{"compound": "SiMe3(NMe2) adsorbed on Si(111), with one OH on each top Si atom", "system": "coverage 0.87 per nm², intact", "method": "r2SCAN+rVV10", "remark": "an idealized termination", "closest H···N hydrogen-bonding contact, surface O-H as donor [Å]": 1.69, "largest-magnitude change in Si-N bond length on adsorption (signed) [Å]": 0.033, "largest-magnitude change in C-N bond length on adsorption (signed) [Å]": 0.018}